Computed values

Experimentally, unstrained ZrC (B1, Fm-3m) has a Young's modulus of 400 GPa. Experimentally, unstrained ZrC (Fm-3m) has a shear modulus of 166 GPa (polycrystal, 298 K). When zirconium carbide (F-43m, #216) (in the unit cell of SnC) is calculated with DFT-PBEsol, the shear modulus (Hill average) is 35.60 GPa, the Young's modulus (Hill average) is 99.32 GPa, the elastic constant C11 is 185.3 GPa, the elastic constant C12 is 143.5 GPa and the elastic constant C44 is 50.87 GPa.
When ordered Si$_{0.125}$Ge$_{0.875}$ (P3m1, #156) is calculated with PET-MAD-S 1.6 (machine-learned potential), the shear modulus (Hill average) is 39.56 GPa, the Young's modulus (Hill average) is 98.64 GPa, the elastic constant C11 is 122.0 GPa, the elastic constant C12 is 41.98 GPa, the elastic constant C13 is 29.56 GPa and the elastic constant C33 is 138.3 GPa.
Measurements on SiC (4-layer polytype, P63mc) find a Young's modulus of 435 GPa (ceramic, mixed 4H/6H, powder with 0.6 wt% O, 3.21 g/cm3). Measurements on SiC (α, P63mc) find a shear modulus of 191 GPa (polycrystal, dynamic resonance). When 2H-silicon carbide is calculated with DFT-PBE, the shear modulus (Hill average) is 185.0 GPa, the Young's modulus (Hill average) is 430.6 GPa, the elastic constant C11 is 494.1 GPa, the elastic constant C12 is 101.1 GPa and the elastic constant C13 is 49.24 GPa.
We ran DFT-r2SCAN on ordered Na$_{0.5}$Li$_{2.5}$Sb (P3m1, #156) and found that its shear modulus (Hill average) is 21.54 GPa, its Young's modulus (Hill average) is 51.27 GPa, its elastic constant C11 is 67.54 GPa, its elastic constant C12 is 14.00 GPa and its elastic constant C13 is 6.86 GPa.
We ran PET-OMAD-S (machine-learned potential) on CaY6Li (P-6m2) and found that its shear modulus (Hill average) is 15.13 GPa, its Young's modulus (Hill average) is 38.89 GPa, its elastic constant C11 is 51.36 GPa, its elastic constant C12 is 22.31 GPa, its elastic constant C13 is 16.47 GPa and its elastic constant C33 is 58.49 GPa.
We ran SevenNet-l3i5 (machine-learned potential) on Ta$_{2}$Nb$_{4}$S$_{15}$ (Cm, #8) and found that its shear modulus (Hill average) is 18.83 GPa, its Young's modulus (Hill average) is 48.25 GPa, its Poisson's ratio (Hill average) is 0.281, its longitudinal speed of sound in a polycrystal is 3.871 km/s, its transverse speed of sound in a polycrystal is 2.137 km/s and its elastic Debye temperature is 248.3 K.
When ordered Mg$_{0.5}$Zn$_{0.5}$SiO$_{3}$ (R3, #146) is calculated with rigid-ion Morse (force field), the shear modulus (Hill average) is 78.38 GPa, the Young's modulus (Hill average) is 207.2 GPa, the elastic constant C11 is 369.3 GPa, the elastic constant C12 is 160.0 GPa, the elastic constant C13 is 82.16 GPa and the elastic constant C33 is 364.0 GPa.
We ran DFT-PBE on NaSbTe2 (P4/mmm) and found that its shear modulus (Hill average) is 13.64 GPa, its Young's modulus (Hill average) is 36.45 GPa and its Poisson's ratio (Hill average) is 0.336.
We ran PET-OMat-S (machine-learned potential) on MnNiF4 (Cmmm) and found that its shear modulus (Hill average) is 34.77 GPa and its Young's modulus (Hill average) is 92.86 GPa.
As measured, Ge (Fd-3m) has a shear modulus of 54.8 GPa, a Young's modulus of 133 GPa (polycrystal, 298 K), a C11 of 129.2 GPa (single crystal, 273 K, high purity), a C12 of 48.26 GPa, a C44 of 68.3 GPa (diamond, 298 K, ultrasound) and a Poisson's ratio of 0.278 (cubic). We ran PBE+D3(BJ) on germanium and found that its shear modulus (Hill average) is 45.49 GPa, its Young's modulus (Hill average) is 110.0 GPa, its elastic constant C11 is 107.5 GPa, its elastic constant C12 is 40.73 GPa, its elastic constant C44 is 55.94 GPa and its Poisson's ratio (Hill average) is 0.209.
When NbTaN2 (P-3m1) is calculated with MACE-MPA-0 (machine-learned potential), the shear modulus (Hill average) is 166.1 GPa, the Young's modulus (Hill average) is 436.9 GPa, the elastic constant C11 is 626.9 GPa, the elastic constant C12 is 286.6 GPa, the elastic constant C13 is 257.6 GPa and the elastic constant C33 is 690.9 GPa.
We ran SevenNet-l3i5 (machine-learned potential) on ScBi2TiO6 (R3) and found that its shear modulus (Hill average) is 30.98 GPa, its Young's modulus (Hill average) is 78.00 GPa, its elastic constant C11 is 123.9 GPa, its elastic constant C12 is 62.51 GPa, its elastic constant C13 is 25.10 GPa and its elastic constant C33 is 60.89 GPa.